Calculated properties

orthorhombic SnHf3 (Cmcm) by HSE12s → calculated energy band gap 0.00 eV
orthorhombic Al8N2P4SbAs (Amm2), -2.25% uniaxial deformation along [001], cell otherwise fixed by DFT-HSE06 → calculated energy band gap 0.00 eV
rhombohedral In2CdSiO6 (R3), under uniaxial strain of +3% in the [0001] direction by GW (G0W0 from r²SCAN) → calculated energy band gap 2.72 eV
orthorhombic ZrTe5 (zirconium pentatelluride) (Cmcm), -1% equibiaxial strain in (001) by SCAN+rVV10 → calculated energy band gap 0.00 eV [measured: ZrTe5 (Cmcm): optical gap 0.03 eV (single crystal, 3e+16 carriers per cm³, low-carrier sample A, absorption onset well above the 6 meV band gap, optical conductivity)]